DFT results

GLLB-SC predicts that B₂NP (space group I4̄2d) has a me* of 0.36 m_e.
SevenNet-0 (machine-learned potential) gives CoCuAl₃ (space group P3m1) a GH of 40.71 GPa, a VRH-averaged elastic modulus E of 109.8 GPa, an elastic stiffness constant C11 of 171.4 GPa, an elastic stiffness constant C12 of 98.62 GPa, an elastic stiffness constant C13 of 84.77 GPa and an elastic stiffness constant C33 of 212.7 GPa.
GGA-PBEsol predicts that W₃Ag (space group Pm3̄m) has an E_f of 0.50 eV per atom.
r²SCAN gives ordered Sn₀.₅Ge₀.₂₅Si₀.₂₅ (space group P4̄m2) an E_f of 0.09 eV per atom.
PW91 predicts that CaAg₃ (space group Pm3̄m) (remark: doubtful: it includes the strain energy of another functional's geometry) has a ΔE_mix vs. Fm3̄m Ca and Fm3̄m Ag of -171.8 meV per atom.
GGA-PBEsol predicts that TaNbW2 (space group P4/mmm) has a lattice parameter along the a axis of 4.537 Å, a c lattice constant of 3.203 Å, a density of 16.15 g/cm³ and an average distance from each atom to its closest neighbor of 2.777 Å.
PBE+D3(BJ) gives B1 BaS (-2% biaxial strain parallel to (001)) (remark: doubtful) a me* of 0.42 m_e.
GGA-PBEsol predicts that ordered Ge₀.₇₅Si₀.₂₅ (space group P3m1) (-3% biaxial strain parallel to (0001)) has an elastic stiffness constant C44 of 39.64 GPa, a strain energy of 24.32 meV per atom, a mean biaxial stress (tension positive) of -6.249 GPa, a Poisson's ratio (Hill) of 0.264, a polycrystalline P-wave velocity of 5.749 km/s and a transverse wave speed cT in a polycrystalline solid of 3.255 km/s.